Simulation summary

Calculations on an O atom (of a hydroxyl; neighbours Ga at 1.93 Å (which has 4 O), Zn at 2.05 Å (4 O), In at 2.24 Å (6 O); H at 0.980 Å; 0.98 Å from the defect) at interstitial H (charge +1; as a hydroxyl; nearest metals Ga at 2.4 Å, Zn at 2.6 Å, In at 2.7 Å, Ga at 2.8 Å and In at 2.9 Å) in amorphous In-Ga-Zn-O (In:Ga:Zn = 2:2:1) (1 eV broadening, energies calibrated against the measured ZnO peak) with r2SCAN with a full core hole (remark: not checked against measurements; a learned potential made the glass) yield a σ_peak of the O K-edge absorption (single peak) of 1.77 Mb. With ωB97M-V/C-PCM//B3LYP-D4, we obtain for aqueous acid attack by H3O⁺ on cluster-modeled SiO2 (Si(OH)F2-OSiH3) with hydrolytic Si-O bond rupture (1 M etchant, no further explicit water, associative path) (remark: this method missed its lab check; with so few waters the barrier may be far off) an activation free energy at 25 °C (largest rise from the reactants or any earlier minimum) of 81.3 kJ/mol and a log10 of the Eyring rate constant per bond (s⁻¹) at 25 °C and 1 M etchant of -1.4. Calculations on CH3CH2OH* → CH2CH2OH* + H*, Ru(0001), 1.9 chd nm⁻² precoverage (1.59 nm² cell, chd: 1,3-cyclohexadiene) with harmonic transition-state theory on RPBE//rev-vdW-DF2 (remark: the reactant is unbound in this method, so this means little) yield a log10(k1/s⁻¹), forward step, T = 200 °C of 1.5, a log10(k1/s⁻¹), forward step, T = 300 °C of 3.4 and a log10(k1/s⁻¹), forward step, T = 400 °C of 4.7. With rev-vdW-DF2, we obtain for the band of the Si-O stretch of O bonded to Hf and Si (one mode per cell) at the reacting site after the step O-H* + SiH3(NSi2H6) → O-SiH3* + disilazane on hydroxylated (-111) surface of monoclinic HfO2 with 2.3 terminal OH/nm² and 2.3 bridging OH/nm² (computational cell 1.3 nm² in area) (remark: such values missed their lab check in r2SCAN+rVV10; the product may have lower forms) a harm. freq. of 840 cm-1. With GGA-PBEsol, we obtain for the band of the antisymmetric N-H stretch of NH2 bonded to Hf (one mode per cell) at the reacting site before the step N-HfCl2(NH2)* + NH3 → N-HfCl(NH2)2* + HCl (earlier: HfCl4 binds at N-H and loses Cl as HCl, then NH3 replaces the grafted group's Cl with NH2, releasing HCl) on β-Si3N4(0001) with 6.0 NH2 and 6.0 NH per nm² (1.5 nm² cell) a mean length of the bonds involved in the stretch of 1.027 angstrom. With harmonic transition-state theory on RPBE//rev-vdW-DF2, we obtain for the reaction RhCl(PF3)2* → RhCl(PF3)* + PF3* on Rh(111) precovered with 6.4 CH3 per nm² (1.57 nm² cell) (remark: the barrier may be too high, as the path starts above the reactants' lowest state; any barrier to entering the layer is left out; may be too fast, as any rise to the separated fragments isn't counted) a log10 of the unblocked reaction probability per gas-surface encounter at 300 °C (no blocking by the layer) of -10.4. Calculations on Fe on Ga's site next to Mg on Ga's site in β-Ga2O3 (C2/m) (charge +1, spin 3/2, on the Ga site with 6 O at a mean 2.00 Å and the Ga site with 6 O at a mean 2.00 Å, about C1 symmetry, nucleus: Fe with 6 O at 1.75 to 1.98 Å, part of the defect and with the most spin) with HSE06 hybrid DFT (remark: transition-metal guests' couplings missed their lab check; the ground state is unsure; the orbital term is left out, and may be large) yield a smallest-magnitude eigenvalue of the iron-57 hyperfine A-tensor of -13.6 MHz, a principal component of the ⁵⁷Fe hyperfine tensor (second largest in magnitude) of -14.6 MHz, a largest-magnitude principal value of the ⁵⁷Fe hyperfine tensor of -15.3 MHz and a core polarisation contribution to the ⁵⁷Fe Fermi contact coupling of -32.5 MHz. Calculations on an O atom (bonded to 3 In; 3.37 Å from the defect) at an O vacancy (charge 0; the missing O was bonded to 4 In; nearest metals In at 1.7 Å, In at 2.2 Å, In at 2.3 Å, In at 2.6 Å and In at 3.8 Å) in amorphous In2O3 with r2SCAN meta-GGA (remark: such values missed their lab check; a learned potential made the glass; it may ionize in a larger cell; includes a lasting rearrangement of the glass) yield a C_Q (e²qQ/h) of ¹⁷O of 4.29 MHz and an EFG asymmetry parameter η of 0.35. With HSE06 hybrid DFT, we obtain for a complex of sulfur replacing oxygen and sulfur replacing oxygen (S(O)–S(O)) in alpha-quartz SiO2 (lowest formation energy configuration for each q) (remark: the supercell may bias an open shell's anisotropy; depends on the cell's size; not checked against measurements) a defect level E(+2/+1) − Ev, hydrostatic strain with ΔV/V₀ = -1.5% of 1.562 eV, a defect level E(+2/+1) − Ev, hydrostatic strain with ΔV/V₀ = +1.5% of 1.474 eV, a CTL (+2/+1) referenced to the valence band edge, -2% in-plane biaxial strain on (001) of 1.549 eV, a CTL (+2/+1) referenced to the valence band edge, +2% in-plane biaxial strain on (001) of 1.461 eV, a (+2/+1) charge transition level above the VBM at -1% strain under uniaxial stress along [100], most favorable defect orientation of 1.528 eV and a (+2/+1) charge transition level above the VBM at +1% strain under uniaxial stress along [100], most favorable defect orientation of 1.497 eV. With r2SCAN + one-dimensional multiphonon theory with HSE06 coupling, we obtain for cobalt replacing aluminum (Co(Al)) in corundum (Al2O3) (total spin moment of 2 μB in the 0 charge state and 3 μB in the -1 charge state, with a metastable structure in the 0 charge state) (remark: a lower electronic state was found; from an extrapolated curve; other routes probably dominate; such values missed their lab check badly, and real capture can be far faster) a hole trapping cross-section at room temperature, direct multiphonon mechanism, trap charge -1 before capture of 1.1e-18 cm². With RPBE on rescaled r2SCAN geometries, we obtain for a free-standing 1.93 nm thick (111) film of TaC (Fm-3m) (15 atomic layers, both faces Ta-terminated, 300 K, current along [1-21]) (remark: not checked against measurements) a G_ball/W (ΔEF = -0.2 eV) of 13.6 G₀/nm, a G_ball/W (ΔEF = -0.1 eV) of 14.4 G₀/nm, a G_ball/W (ΔEF = +0.1 eV) of 11.8 G₀/nm and a G_ball/W (ΔEF = +0.2 eV) of 12.5 G₀/nm. With DD-r2SCAN, we obtain for lanthanum replacing calcium (La(Ca)) in fluorite CaF2 (overall spin moment 0 μB when the defect charge is -1, 1 μB when it is -2) (remark: such values missed their lab check) a reorganisation energy λ for q = -1, starting at the q = -2 equilibrium geometry of 1.12 eV, a Huang-Rhys parameter for charge state -1, from the relaxed geometry of charge state -2 of 23, a 1D effective phonon energy ħΩ, charge -1, -1/-2 CCD of 43 meV, a reorganisation energy λ for q = -2, starting at the q = -1 equilibrium geometry of 1.10 eV, a Huang-Rhys parameter for charge state -2, from the relaxed geometry of charge state -1 of 22 and a 1D effective phonon energy ħΩ, charge -2, -1/-2 CCD of 42 meV. With LAK ΔSCF on r2SCAN geometries, we obtain for an O atom (of a hydroxyl; neighbours In at 2.13 Å (which has 5 O), In at 2.14 Å (6 O); H at 0.977 Å; 0.98 Å from the defect) at interstitial H (charge +1; as a hydroxyl; nearest metals In at 2.6 Å, In at 2.8 Å, In at 2.8 Å, Ga at 3.3 Å and In at 3.6 Å) in amorphous In-Ga-O with In:Ga = 2:1 (remark: a learned potential made the glass; without the cell's charged background, about 0.2 eV higher per unit of positive charge) a XPS chemical shift ΔEb of the O 1s level relative to its mean in the defect-free film of 1.28 eV. With HSE06 ΔSCF on r2SCAN+rVV10 geometries, we obtain for a surface Al atom (bonded to 3 N, and to C of the adsorbate; 0.1 Å above the adsorbate-free surface's top heavy atom) beside intact adsorbed AlEt3 on pristine AlN (10-10) facet (surface coverage 1.08 nm⁻²) (remark: its lab check passed, but had no case like this; partly dissociated, with a bond stretched by over 18%; its calibration, in a metal, may not carry over; at best metastable, as a reacted form is lower) an Al 2p3/2 core ionization energy (relative to the vacuum level of the surface with no adsorbate, calibrated using one experimental peak) of 78.01 eV. With optB88-vdW//rev-vdW-DF2, we obtain for TiF3 adsorbed on the Si/Ti termination of Ti5Si3(0001) (remark: the same calculation in rev-vdW-DF2 missed its lab check on binding energies; the program warned about an electronic state) a ΔG_ads (harmonic approximation, 200 °C, 10 Pa) of -2.14 eV, a ΔG_ads (harmonic approximation, 300 °C, 10 Pa) of -1.85 eV and a ΔG_ads (harmonic approximation, 400 °C, 10 Pa) of -1.57 eV. With r2SCAN on HSE06 geometries, we obtain for titanium replacing hafnium (Ti(Hf)) in zircon-type HfSiO4 (charge -2, spin 1, about Cs symmetry, nucleus: Si with 4 O at 1.60 to 1.64 Å, 3.66 Å from the atom with the most spin, mean of 2 alike) (remark: the isotropic part lacks core polarization) a ²⁹Si Fermi contact term of -2.29 MHz and an anisotropic ²⁹Si hyperfine constant b (A∥ = a + 2b) of 0.29 MHz.